[DFT-PBEsol] tetragonal ordered Sn0.5Si0.5C in P-4m2, no. 115: max. Γ phonon freq. (computed cell) = 711.4 cm^-1, energy of mixing ΔE_mix (reference states: SiC and SnC, both in space group F-43m) = 98.81 meV per atom